Calculated properties

Crystal & Space group & Case & Theory & Theoretical band gap [eV] \\
\hline
dititanium carbide (Ti₂C) & P-3m1, No. 164 & - & LAK & 0.00 \\
GeSi₅ & I-4m2, No. 119 & at a pressure of 1 GPa & DFT-HSE06 & 1.11 \\
RbZnAs & P-6m2, No. 187 & at the lattice parameters of KZnAs & DFT-HSE06 & 1.16 \\
Al₂NiSi & P6₃/mmc, No. 194 & - & HISS & 0.00 \\